Simulation summary

crystal & system & functional & remark & result \\
\hline
organosilicate glass (SiCOH) with CH3/Si = 2/3 (Si$_{27}$C$_{18}$O$_{45}$H$_{54}$ model) & reaction Si-CH3 + CH3OH → Si-OCH3 + CH4 of one molecule with one Si-CH3 bond, transition-state geometry for breaking one typical 1.83 Å bond joining the target Si (neighbors: 3 O, 1 C) to the leaving C (neighbors: 3 H, 1 Si, angles to this bond 108°, 111° and 113°) & r2SCAN+rVV10 & the glass is a bond-switching model & Bader charge on the attacked Si atom 3.20 e; QTAIM charge of the leaving C atom -0.65 e; QTAIM charge of the molecule's O atom -1.32 e; Bader charge on the transferred H atom 0.46 e \\
a-SiCN:H (39 at.% H, Si$_{36}$N$_{22}$C$_{28}$H$_{54}$) & reaction Si-H + H2O → Si-OH + H2 of one molecule with one Si-H bond, at one 1.49 Å bond picked for a low transition state, with the attacked Si bonded to 1 H, 2 N and 1 C, and the leaving H to 1 Si, in the product & r2SCAN+rVV10 & the glass is a bond-switching model & Bader charge on the attacked Si atom 3.02 e; QTAIM charge of the molecule's O atom -1.47 e \\